Computed values

Formula & Symmetry & System & Functional & Volume [Å³/atom] \\
\hline
trigonal BaSiSb$_{2}$ & P3m1 & - & MACE-MPA-0 (machine-learned potential) & 37.2 \\
Ti2CuAl & Cmmm & +3.6% uniaxial strain along [100] & EAM (force field) & 16.1 \\